DFT results

r²SCAN on r²SCAN+rVV10 geometries run on unsupported (100) nanosheet comprising 6 cationic layers of orthorhombic Pca21-ZrO2, polar axis c, 1×2 cell, bare, doped with 1 La for Zr and 1 F for O per 51 Å² cell, dopants in the middle layers (remark: not checked against measurements) finished: solution energy (taking up hexagonal La2O3 and HF and giving off monoclinic ZrO2 and H2O) = -0.304 eV per La, magnitude of the change on doping in the vacuum-level step = 0.28 eV
LDA on r²SCAN+rVV10 geometries run on unsupported (010) nanosheet comprising 6 cationic layers of orthorhombic Pca21-Hf0.5Zr0.5O2, polar axis c, Hf and Zr in alternate planes, 2×1 cell, bare, doped with 1 La for Hf and 1 interstitial H per 53 Å² cell, dopants in the outermost cation layer (remark: not checked against measurements) finished: solution energy (taking up hexagonal La2O3 and H2O and giving off monoclinic HfO2) = -2.337 eV per La, change on doping in the vacuum-level step (face near the dopants minus far face) = -1.70 eV
PBEsol on r²SCAN+rVV10 geometries run on unsupported 7-cation-layer slab model of the (0001) surface of α-Al2O3 (corundum, R-3c), indexed on a 4.8 × 4.8 × 13.0 Å cell, 2×2 cell, bare, doped with 1 La for Al per 78 Å² cell, dopants in the outermost cation layer (remark: not checked against measurements) finished: solution energy (taking up hexagonal La2O3 and giving off corundum) = -0.243 eV per La, change on doping in the vacuum-level step (face near the dopants minus far face) = -1.35 eV